Calculated properties

Task: estimate the vdW-DF2 result for Mn3Rh2Pt(10-10) in P-3m1 (7.4 Å film) (remark: doubtful: it includes the strain energy of another functional's geometry).
Answer: E_surf 1.72 J/m2

Q: What does HSEsol+SOC give for a (100) surface slab of TaWMo (about 13 Å thick, with Nb for the outermost Mo)?
A: The D(E) averaged from about 0.2 eV below to about 0.2 eV above EF is 0.542 states/eV per atom.

Task: estimate the HSE06 result for La2Ni4P3(100) in I-4m2 (7.9 Å film).
Answer: E_vac − EF 3.79 eV

Task: estimate the HISS result for Sc6MnAs2(10-10) in P-62m (12.5 Å film).
Answer: computed band gap 0.00 eV

Task: estimate the PET-OMat-S (machine-learned potential) result for Sr2MgIn2 in P4/mbm.
Answer: lowest zone-center optical phonon frequency (negative if imaginary) 30.02 cm^-1

Task: estimate the HSE12+SOC result for the (100) surface of LaO2 in Immm (11.1 Å film).
Answer: computed band gap 2.90 eV

Q: What does PET-OMat-S (machine-learned potential) give for a neutral Nb-on-Si antisite (site 1 of 3) in Ta2NbSi3C6 in P3m1 (36-atom cell, from the pure elements)?
A: The formation enthalpy is 1.00 eV.

Task: estimate the HSE06 result for a carbon dopant on a nitrogen site (next to 4 Ti and 2 W) in Ti2W2N3 in I4/mmm (1 in 15).
Answer: D(E) averaged from about 0.4 eV below to about 0.4 eV above EF 0.275 states/eV per atom

Task: estimate the DD-RSH-CAM result for a neutral sulfur vacancy (next to 2 Mg and 2 Zn) in MgZn2S3 in P31m (36-atom cell).
Answer: computed maximum bandgap in the neighbourhood of the Fermi energy 3.931 eV and computed energy separation between the highest filled and lowest empty states 3.931 eV

Q: What does PBEsol give for the (10-10) surface of MgZn2O3 in P-3m1 (5.2 Å film)?
A: The E_surf is 2.24 J/m2.

Q: What does HSE06 give for Ti2SiO6 in Cc?
A: The computed band gap is 5.39 eV.

Task: estimate the LDA result for a freestanding sheet of W2S2SeTe in Cm (1 layer).
Answer: reciprocal of the direction-averaged inverse hole effective mass 0.476 m₀